Q: What does LDA give for MnPtGa (space group P63/mmc) (biaxial ε_∥ = -0.8%, (0001) plane)?
A: The relative change in the (0001) interplanar spacing is 0.661 %.